According to DFT-PBEsol, the (101) surface of Pt3Ga (space group I4/mcm) (4.5 Å film) (remark: doubtful) has an electronic density of states near the Fermi level (within about 0.2 eV) of 0.927 states/eV per atom.